4H-carborundum, Pt-for-Si substitution, 4H polytype, charge 0, spin 1, on the hexagonal site of Si, about Cs symmetry, nucleus: Si with 4 C at 1.85 to 1.89 Å, 3.13 Å from the atom with the most spin, mean of 2 alike by PBEsol on HSE06 geometries (remark: the ground state is unsure; the isotropic part lacks core polarization) → Fermi-contact hyperfine coupling a for silicon-29 -10.9 MHz, anisotropic ²⁹Si hyperfine constant b (A∥ = a + 2b) -0.67 MHz
Si (elemental silicon), defect pair of substitutional Sb and substitutional Te, spin state with total moment 0 μB for defect charge +1 and 1 μB for defect charge 0 by r2SCAN (remark: it has rearranged away from the named sites; depends on the cell's size; such barriers missed their lab check, and real ones can be far lower) → Marcus-theory energy barrier to electron capture, initial charge +1 0.01 eV
(100) surface of TiN, initially bare, where 1.4 N per nm² are each replaced by 2 O, recoil ejection of TiO from the surface, E_kick = 12.45 eV away from the surface along its normal, on TiO as a whole incl. bridging ligands, single run, 4 Ti-N and 4 O-Ti anchoring bonds, Ti 2.24 Å below the topmost atom, 0.71 nm² cell, 0 K by r2SCAN molecular dynamics → surface-normal KE of TiO at 110.07 fs 0.82 eV, surface-normal KE of TiO at 145.52 fs 0.53 eV, surface-normal KE of TiO at 192.21 fs 0.29 eV
amorphous In-Zn-O with In:Zn = 5:1, O atom (bonded to 2 In and 1 Zn; 3.21 Å from the defect) at an O vacancy (charge +2; the missing O was bonded to 3 In; nearest metals In at 2.3 Å, In at 2.5 Å, In at 3.0 Å, In at 3.6 Å and In at 3.7 Å) by r2SCAN (remark: such values missed their lab check; a learned potential made the glass; includes a lasting rearrangement of the glass) → oxygen-17 quadrupolar coupling C_Q 3.76 MHz, EFG asymmetry parameter η 0.50
tetragonal strontium titanium trioxide (I4/mcm, no. 140), Re-for-Ti substitution, charge 0, spin 3/2, about C4h symmetry, nucleus: Ti with 6 O at 1.93 to 1.96 Å, 3.92 Å from the atom with the most spin, mean of 6 alike by HSE06 (remark: hardly checked against measurements for such a metal; much of the isotropic part may be the PAW potential's error; some of the distortion may be the host's own; the orbital term is left out, and may be large) → ⁴⁷Ti Fermi contact term a_iso 1.17 MHz
CuAl2 (copper dialuminide) (I4/mcm, no. 140), vacancy-assisted Re migration, on the Al sublattice, in a pair with one Al vacancy by r2SCAN (remark: not checked against measurements; activation energies built on it missed their lab check) → migration barrier within the (110) plane 1.29 eV, upper bound on the migration barrier for three-dimensional diffusion 1.46 eV, peak energy of the highest impurity–vacancy exchange step, measured from the most strongly bound impurity–vacancy pair 1.29 eV
MgO (magnesium monoxide), defect pair of a Sc-for-Mg substitution and a Sc-for-Mg substitution, charge 0, spin 1, about D2h symmetry, nucleus: Mg with 6 O at 2.08 to 2.15 Å, 2.95 Å from the atom with the most spin, mean of 4 alike by HSE06 → ²⁵Mg nuclear quadrupole coupling constant -1.11 MHz, EFG asymmetry parameter η 0.33, spin-up minus spin-down electron count in the atom's Voronoi cell 0.022 electrons, p-orbital spin population in the atom's PAW sphere 0.001 electrons, d contribution to the site's PAW-sphere spin magnetisation 0.002 electrons
amorphous In-Zn oxide (In:Zn = 1:3), Zn atom (bonded to 4 O; 2.85 Å from the defect) at an O vacancy with one H 2.2 Å away (charge -1; as H on metal; the missing O was bonded to 1 In and 3 Zn; the metals nearest to the vacant site are Zn at 1.6 Å, In at 1.9 Å, Zn at 2.1 Å, Zn at 2.2 Å and Zn at 3.2 Å) by r2SCAN (remark: not checked against measurements; a learned potential made the glass; the structure isn't a minimum in HSE06; it may ionize in a larger cell; metals trap two of the electrons, and in HSE06 such forms are almost never as stable as charge +1; without the cell's charged background, about 0.2 eV higher per unit of positive charge; with the core hole its sign may differ) → initial-state contribution to the Zn 1s binding energy shift from the average over Zn atoms in the defect-free film 0.18 eV, Zn 1s binding energy shift in the initial-state approximation, relative to the same atom without the defect -0.07 eV
bare In0.5Ga0.5As(110), surface As atom (bonded to 2 Ga and In, and to O of the adsorbate; 0.6 Å below the adsorbate-free surface's top heavy atom) beside intact adsorbed O3, coverage 0.69 per nm² by r2SCAN+rVV10 (remark: the alloy is an ordered stand-in; at best metastable, as a reacted form is lower) → distance from As to its nearest bonded Ga neighbour 2.49 angstrom, distance from As to its farthest bonded Ga neighbor 2.50 angstrom, bond length d(As-In) 2.68 angstrom, substrate–adsorbate bond distance d(As–O) 1.85 angstrom
reaction CoCp2(g) + 10 H2O2(g) → Co(s) + 10 CO2(g) + 15 H2(g) by rev-vdW-DF2 (remark: this method missed its lab check, putting depositions too far uphill) → ΔE_rxn (electronic) -26.94 eV, ΔG at 200 °C with each gas at 1 bar -37.36 eV, ΔG at 300 °C with each gas at 1 bar -38.96 eV, ΔG at 400 °C with each gas at 1 bar -40.57 eV
CoSi2 (cobalt disilicide) (Fm-3m, no. 225), vacancy-assisted Cr migration, Co-substitutional, in a pair with V_Co, rich limits at Δμi = 0 or zero vacancy formation energy, whichever is reached first, without other compounds by r2SCAN (remark: this method missed its lab check; an upper bound; diffusion in real samples may be far faster) → diffusion activation energy at the equilibrium vacancy concentration under Co-rich conditions 3.58 eV, diffusion activation energy at the equilibrium vacancy concentration under Si-rich conditions 2.35 eV
clean (110) surface of GaAs, C atom (bonded to 3 H and N; one of 8 alike) of intact adsorbed Hf(NMe2)4, adsorbate coverage of 0.74 per nm² by HSE06 ΔSCF on r2SCAN+rVV10 geometries (remark: not checked against measurements) → C 1s core-level shift (CLS) vs. C bonded to 3 H and N in gas-phase TDMAH, averaged over 8 such atoms -0.18 eV
Cl diffusion along the Σ5 (210)[001] symmetric tilt grain boundary in fcc Cu by r2SCAN (remark: this method missed its lab check) → total activation energy for diffusion along [001] 1.00 eV, total activation energy for diffusion along [1-20] 1.34 eV
outward diffusion of N at the Mo(100) surface, 1.3 N atoms/nm², from its most stable site 2.15 to 4.3 Å deep to that up to 2.15 Å deep by RPBE on rescaled rev-vdW-DF2 geometries (remark: the same calculation in rev-vdW-DF2 missed its lab check) → effective barrier for the overall process, ZPE not included 0.90 eV
ZnO (zinc monoxide), defect pair of an Ag-for-Zn substitution and a vacancy on the Zn sublattice, charge 0, spin 1/2, about Cs symmetry, nucleus: Zn with 4 O at 1.97 to 1.98 Å, 2.99 Å from the atom with the most spin by DD-PBE0 on HSE06 geometries → ⁶⁷Zn quadrupolar coupling constant CQ -0.70 MHz, spin-up minus spin-down electron count in the atom's Voronoi cell -0.003 electrons
rutile tin(IV) oxide (P4_2/mnm, no. 136), In-for-Sn substitution, charge +1, spin 1, about C2v symmetry, nucleus: In with 6 O at 2.06 to 2.31 Å, part of the defect, 2.3 Å from the atom with the most spin by PBEsol on HSE06 geometries (remark: not a gapped ground state in this method; the isotropic part lacks core polarization) → A_iso(¹¹⁵In) -49.0 MHz, axial hyperfine parameter b for indium-115 (with A∥ = a + 2b) -0.72 MHz
amorphous Si3N4 slab bearing 4.3 NH2 and 4.3 NH per square nanometer of surface, band of the bend of NH bonded to Hf and Si (one mode per cell) at the reacting site after the step N-H* + Hf(NMe2)4 → N-Hf(NMe2)3* + HNMe2, 1.2 nm² per periodic cell by PBEsol (remark: such values missed their lab check in r2SCAN+rVV10; one small patch, and a learned potential made the glass; the product may have lower forms) → harmonic wavenumber 1013 cm⁻¹
aqueous-phase [Zr(H3SiO4)2(OH)3(H2O)]−, distorted octahedral, singlet, ligand bound by 2 O, protonated at O ×6; ligand, in any protonation state: silicate by B3LYP-D4/C-PCM with no outer waters → distance from the zirconium center to the ligand's closest coordinating oxygen 2.105 angstrom, longest bond from Zr to a ligand O atom 2.163 angstrom, length of the shortest Zr–OH bond 2.011 angstrom, maximum Zr–OH bond distance 2.100 angstrom, Zr–O distance to the aqua ligand 2.404 angstrom
monoclinic HfO2 (P21/c), Sn on Hf's site next to interstitial H, net spin 1 μB at charge 0 and 0 μB at charge -1, in a metastable form at charge -1 by HSE06 (remark: one charge is never the lowest (negative U); the host also self-traps holes; such energies were too low in their lab check) → vertical transition energy for radiative hole capture, initial charge state -1 2.84 eV, vertical photoionization energy for hole emission from charge state 0 5.18 eV
GaAlSb2 (P-4m2), Ti on Ga's site, an ordered alloy by DD-RSH-CAM → nearest-neighbour Ti–Sb distance, charge state 0 2.72 angstrom, off-centre displacement of the Ti atom at charge 0 0.04 angstrom, nearest-neighbour Ti–Sb distance, charge state -1 2.76 angstrom, off-centre displacement of the Ti atom at charge -1 0.01 angstrom
Be_i in amorphous Ta4N, largest interstitial voids as initial sites, relaxed, arithmetic mean over sites by r2SCAN (remark: a learned potential made the glass) → on-site magnetic moment of beryllium in its relaxed configuration 0 μ_B, distance from Be to its nearest neighbor at rest 2.15 angstrom
an N dangling bond (backed by three Al) near the interface of Al2O3 on Al0.25Ga0.75N(0001), 1.1 Å into the Al0.25Ga0.75N from interface 2, the N face, (000-1), of Al0.25Ga0.75N against Al2O3, total charge 0, reaction: N-H + H′2 → N-H′ + HH′ by RPBE (remark: one path at one site in one model; not checked against measurements) → barrier for the forward reaction 1.85 eV, reverse barrier 1.85 eV, energy change of the reaction (products minus reactants) 0.00 eV
Al (aluminium) (Fm-3m, no. 225), kink in the close-packed type-B ledge, whose riser is a triangular microfacet, on the (111) surface, Al atom with coordination number 8 (cutoff 3.41 Å) on the unreconstructed (17 19 9) vicinal surface, kink spacing 12.8 Å, terrace width 8.2 Å by PBEsol → displacement u⊥ from the bulk lattice site (normal to the vicinal plane, positive outwards) -0.01 angstrom, mean bond-length relaxation (d − d_bulk)/d_bulk -0.1 %
amorphous multicomponent oxide with In, Ga and Zn cations in a mole ratio of 3:2:1, In atom (with a share of the trapped electrons; neighbours O at 2.11, 2.22 and 2.25 Å; nearest metal In at 2.92 Å; 2.64 Å from the defect) at interstitial H (charge -1; as a hydroxyl; nearest metals Ga at 2.3 Å, Ga at 2.5 Å, In at 2.6 Å, In at 3.1 Å and In at 3.2 Å) by r2SCAN (remark: a learned potential made the glass; metals trap two of the electrons, and in HSE06 such forms are almost never as stable as charge +1; includes a lasting rearrangement of the glass) → additional s electron count in the atom's sphere compared with its defect-free value 0.21